Calculated properties

compound & symmetry & case & expt. & method & remark & result \\
\hline
monoclinic GaPt₃Pd₂ & Cm & - & - & r2SCAN & - & formation energy -0.32 eV per atom \\
tetragonal Ba2YCu3O6 & P4/mmm & interstitial O & - & r2SCAN & - & binding energy of one added O atom 1.12 eV; volume that one added O atom takes up 0.2 Å³; change of the cell's net moment with one O atom added 0.00 μB; size of the change of volume on adding one O atom 0.2 Å³ \\
rhombohedral ScErCl₆ & R3̄ & - & - & r2SCAN+rVV10 & - & formation energy -2.56 eV per atom \\
HfO2: polar orthorhombic HfO2 with 2 Si and 2 H added, and 2 Hf removed, structure e6bce6 & - & - & - & our DFT code (PBEsol) & - & energy from the start -2.88 eV \\
trigonal MnBi₂O₆ & P3̄1c & - & - & r2SCAN+U & - & largest atomic moment 2.62 μB; magnetisation 0.00 T; lead of parallel spins over the best other order -11 meV per magnetic atom \\
orthorhombic Al₈MgBa₃ & Pmm2 & - & - & r2SCAN & - & formation energy -0.21 eV per atom \\
tetragonal NdAsO₄ & I4₁/amd & - & - & PBEsol & 4f levels left out & theoretical band gap 4.01 eV \\
hexagonal Pt₂Si₃ & P6₃/mmc & (101̄2) facet & - & r2SCAN & perhaps lowered by a distortion & surface energy 1.21 J/m² \\
tetragonal MoLi₂O₄ & I4̄2d & - & MoLi2O4 (hexagonal, R-3): formation enthalpy -1521 kJ/mol & r2SCAN & - & formation energy -2.31 eV per atom \\
colquiriite AlCaLiF₆ & - & - & - & r2SCAN & - & depth of the self-trapped hole's level 4.78 eV; hole self-trapping energy 1.89 eV \\
CsNaPd4As4 & P4/mmm & - & - & r2SCAN & - & magnetic moment 0.00 μB per atom \\
Tl3GaS3 & C2/c & - & - & HSE06 & - & theoretical least direct gap 1.98 eV \\
PbPtCl6 & R-3 & - & - & r2SCAN+rVV10 & - & magnetic moment 0.00 μB per atom \\
CuI:Li,Cd ([Li] = 10^15.1 cm⁻³, [Cd] = 10^15 cm⁻³) grown at 100 °C with anion share 0.85 & - & - & - & VASP (PBEsol with hybrid band edges) & - & log10 of the holes per cm³ 18.34; acceptor level 0.150 eV; log10 of the solubility per cm³ 20.87; supersaturation -0.239 eV \\
tetragonal BeZnTe₂ & P4̄m2 & - & - & r2SCAN & - & magnetic moment 0.00 μB per atom \\
tetragonal Cr₄TiGe₃ & I4/mcm & - & - & LDA & - & magnetic moment 0.00 μB per atom \\